Computed values

Hf4Bi7Sb (I-42m) | OFR2 | enthalpy of mixing ΔH$_{mix}$ from the P4/nmm end members HfSb$_2$ and HfBi$_2$ -3.721 meV atom⁻¹